Formula  Symmetry  System  Theory  Remark  Result
Nb8TaTi2(110) surface  No. 12  8.6 Å thick film  LDA  -  density of states within about 0.2 eV of the Fermi level 1.458 states/eV per atom
Zn4Pt2Sr  No. 136  neutral strontium interstitial, 28-site supercell  AM05  -  density of states within about 0.4 eV of the Fermi level 0.291 states/eV per atom
Pt2IrRuLa8  No. 10  gold-on-platinum substitution, 1/8 substitution  r²SCAN  -  substitution energy 1.14 eV
PdAgO2  P2/m  neutral Pd vacancy (6-fold site), 24-atom cell, from the pure elements  PBEsol  -  formation energy 3.50 eV
In2Ba3Ge2  No. 71  -  PET-MAD-S 1.6 (machine-learned potential)  -  shear modulus (Hill average) 19.96 GPa; Young's modulus (Hill average) 49.99 GPa; Poisson's ratio (Hill average) 0.252; longitudinal speed of sound in a polycrystal 3.325 km/s; transverse speed of sound in a polycrystal 1.914 km/s; elastic Debye temperature 194.8 K
Al4Ni2HfY  No. 38  neutral yttrium vacancy, 32-site supercell  r²SCAN  -  density of states within about 0.4 eV of the Fermi level 0.422 states/eV per atom
PdMnTe4  -  thin film exposing the (010) face, thickness ≈ 8 Å, indexed as {11-20} in the underlying hexagonal cell, Cd substituted for the outermost Mn  HSE06  -  calculated band gap 0.00 eV
Sn3GeSi8  No. 156  carbon-on-silicon substitution (site 6 of 8), 1/24 substitution  SCAN+rVV10  -  calculated gap between filled and empty levels 0.000 eV
Ta5Si3  Fmmm  Au substituting for Si (10-fold site), 1 in 12  HSE06  -  substitution energy 1.32 eV
Ni3Fe2Mn5  No. 123  -  SevenNet-l3i5 (machine-learned potential)  -  elastic constant C44 110.3 GPa; Poisson's ratio (Hill average) 0.336
Nb3ScYC4  No. 8  -  MS1  -  density of states within about 0.4 eV of the Fermi level 0.319 states/eV per atom
RhMnAs  No. 186  -  PBEsol  -  density of states within about 0.2 eV of the Fermi level 0.467 states/eV per atom; spin polarisation near the Fermi level 1.30 %; shear modulus (Hill average) 34.68 GPa; Young's modulus (Hill average) 96.78 GPa; elastic constant C11 230.8 GPa; elastic constant C12 181.3 GPa
TmPt3  Pm-3m  -  LDA (VWN)  -  density of states within about 0.2 eV of the Fermi level 4.229 states/eV per atom; mean Fermi velocity 0.858 10⁵ m/s; spin polarisation near the Fermi level -81.99 %; largest spin moment on one atom 1.627 μB
NiPd2Te6(10-10) surface  No. 162  6.0 Å thick film  r²SCAN  -  mean distance to the nearest neighbour 2.576 Å; distance between the film's outermost nuclei 3.746 Å; shortest distance between two atoms 2.549 Å
In5P3Sb2  No. 5  neutral antimony vacancy, 30-site supercell  r²SCAN  -  mean outward shift of the defect site's first shell of neighbours -0.287 Å; largest shift of a host atom 0.851 Å
Ni5Ta  No. 10  -  r²SCAN  -  bulk modulus 234 GPa
Ga3CuIr4  No. 139  -  r²SCAN  -  lattice constant a 4.249 Å; lattice constant c 12.00 Å
titanium disulfide (TiS2)  No. 12  two-dimensional crystal, 1L nanosheet  HSE06+D3(BJ)  -  calculated smallest direct gap 1.177 eV
Zn2RuSc2(110) surface  No. 139  4.5 Å thick film  HISS  doubtful: it includes the strain energy of another functional's geometry  surface energy 1.52 J/m2
Sn2AuPdNi8  No. 2  -  BEEF-vdW  doubtful: it includes the strain energy of another functional's geometry  formation energy -0.05 eV/atom
NiRhNb6  No. 200  neutral niobium-on-nickel antisite, 32-site supercell  v2-sregTM  -  density of states within about 0.4 eV of the Fermi level 0.956 states/eV per atom
CsAsF4  C2  (100) surface, 7.6 Å film  r²SCAN  -  calculated smallest direct gap 5.411 eV
Zn2Cd3MgS6(10-10) surface  No. 157  12.0 Å thick film  r2SCAN+D4  -  electron affinity 3.83 eV
Ga5AlP3Sb3  Pmm2  neutral P vacancy (site 3 of 3), 24-atom cell  HSE06  doubtful  net spin moment of the cell 0.000 μB; largest spin moment on one atom 0.000 μB